DFT results

Zr2CSi (space group Pmc21)
functional: r²SCAN
density ρ: 6.300 g/cm^3
mean nearest-neighbour distance: 2.365 Å
unit cell dimension a: 3.416 Å
cell parameter along the b axis: 5.066 Å
unit-cell edge length c: 6.779 Å
average first-shell bond length around the Zr site: 2.758 Å